Simulation summary

With rev-vdW-DF2, we obtain for Zr(CH3)2 adsorbed on Si-terminated ZrSi2(021) (axes c < a < b) a smallest bond length between Zr of the adsorbate and Si of the surface of 2.59 Å, a shortest zirconium-zirconium bond from adsorbate to surface of 3.15 Å, a smallest bond length between C of the adsorbate and Zr of the surface of 2.71 Å, a length of the longest Zr-C bond within the adsorbed species of 2.25 Å and a length of the longest C-H bond within the adsorbed species of 1.12 Å.